Calculated properties

According to r2SCAN, YScMgCo in P4mm has an E_form of -0.17 eV atom⁻¹.
According to r²SCAN+rVV10, PdInTe4 in C2/m has an E_form of -0.28 eV atom⁻¹.
At the r2SCAN level, Rb₆O in P6₃/m shows an E_form of -0.48 eV atom⁻¹.
At the r²SCAN+U+rVV10 level, CsCuMnBr6 in P1 shows an E_form of -0.98 eV atom⁻¹.
At the r²SCAN+U level, Mg₁₄CoFeO₁₆ in P4/mmm shows an E_form of -2.83 eV atom⁻¹.
At the r²SCAN+rVV10 level, K3Pm3ZrS8 in R-3m shows an E_form of -2.08 eV atom⁻¹.
According to r2SCAN, Ni₂RhPt₈ in C2/m has an E_form of -0.06 eV atom⁻¹.
At the r2SCAN level, BaSrMgTaO6 in F-43m shows an E_form of -3.01 eV atom⁻¹.
According to r2SCAN, PdO₂ in Pnnm has an E_form of -0.45 eV atom⁻¹.
At the r2SCAN level, LaYMo₂Si₂C in Cm shows an E_form of -0.60 eV atom⁻¹.
According to r2SCAN, Zn₂Te₂O₇ in P1 has an E_form of -1.22 eV atom⁻¹.
According to r²SCAN+rVV10, (H₅O₂)(BF₄) in P2₁/c has an E_form of -1.90 eV atom⁻¹.
According to r2SCAN, Ba2PtSi in Amm2 has an E_form of -0.76 eV atom⁻¹.
At the r2SCAN level, CsReCl₂F₆ in P2₁/c shows an E_form of -2.10 eV atom⁻¹.
According to r2SCAN, MgIr₆Si₄ in P6̄m2 has an E_form of -0.69 eV atom⁻¹.
According to r2SCAN, Ni₄GeB in C2/c has an E_form of -0.24 eV atom⁻¹.
At the r2SCAN level, Sc₅Mg₂Ni₂Rh in P4/mbm shows an E_form of -0.42 eV atom⁻¹.
At the r2SCAN level, TaZnAl2 in I4/mmm shows an E_form of -0.22 eV atom⁻¹.
According to r2SCAN, KLi₂Au₂As₂ in R3̄m has an E_form of -0.61 eV atom⁻¹.
At the r2SCAN level, LaNiRuB₂ in I4̄m2 shows an E_form of -0.53 eV atom⁻¹.
According to r²SCAN+rVV10, Y₅As₄Te in Immm has an E_form of -1.81 eV atom⁻¹.
According to r²SCAN+rVV10, CsCrP2Se3S4 in C2 has an E_form of -0.66 eV atom⁻¹.
At the r2SCAN level, Cu₂Au₆Al in P4₂/mnm shows an E_form of -0.15 eV atom⁻¹.
At the r2SCAN level, Sr₂Mg₃Au₂ in C2/m shows an E_form of -0.54 eV atom⁻¹.
At the r²SCAN+U level, CuNiCrO₄ in Imma shows an E_form of -1.46 eV atom⁻¹.
According to r2SCAN, ScIrGa₄ in Cmcm has an E_form of -0.56 eV atom⁻¹.
According to r²SCAN+rVV10, TiC₂N₆H₁₂F₆ in C2/m has an E_form of -1.23 eV atom⁻¹.
According to r2SCAN, MgNi₉Sb₂ in P4/mmm has an E_form of -0.09 eV atom⁻¹.
According to r2SCAN, ZnO in Pnma has an E_form of -1.59 eV atom⁻¹. Experiment gives ZnO (wurtzite, P63mc) a formation enthalpy of -83.17 kcal/mol.
At the r²SCAN+rVV10 level, PtPSe₄ in C2/m shows an E_form of -0.22 eV atom⁻¹.
At the r²SCAN+U level, CaFePuO₆ in P3̄1c shows an E_form of -2.47 eV atom⁻¹.
At the r2SCAN level, SrPt₂P₃ in P2₁/c shows an E_form of -0.99 eV atom⁻¹.